formula  space group  case  theory  V/N [Å3/atom]
hexagonal GaInZn₄O₇  P6₃/mmc  -  PBEsol  11.8
rhombohedral Al₈PtCoMo₂  R3  biaxial ε_∥ = -1.5%, (101̄0) plane  PBEsol  14.3